Sr₂ErPt₄Al₃ [P-4m2]
functional: PET-OMat-S (machine-learned potential)
polycrystalline shear modulus in the Voigt-Reuss-Hill approximation: 23.48 GPa
VRH-averaged elastic modulus E: 64.33 GPa
C11: 111.7 GPa
C12: 57.90 GPa
C13: 70.73 GPa
C33: 125.8 GPa

Ru₅Mo₃ [P4/mmm], in the unit cell of W₅Mo₃
functional: SevenNet-l3i5 (machine-learned potential)
polycrystalline shear modulus in the Voigt-Reuss-Hill approximation: 37.72 GPa
VRH-averaged elastic modulus E: 105.1 GPa
C11: 200.9 GPa
C12: 158.7 GPa
C13: 150.0 GPa
C33: 174.5 GPa

Zr₃C [P6₃22]
functional: r2SCAN
polycrystalline shear modulus in the Voigt-Reuss-Hill approximation: 59.70 GPa
VRH-averaged elastic modulus E: 155.0 GPa
C11: 214.3 GPa
C12: 88.70 GPa
C13: 81.40 GPa
C33: 219.0 GPa

Li₄B₄TeSSe₆ [P1]
functional: PET-OMAD-S (machine-learned potential)
polycrystalline shear modulus in the Voigt-Reuss-Hill approximation: 27.61 GPa
VRH-averaged elastic modulus E: 70.50 GPa
ν (Hill average): 0.277
longitudinal wave speed cL in a polycrystal: 4.630 km s⁻¹
vt (polycrystal): 2.573 km s⁻¹
Debye temperature from elastic constants: 328.4 K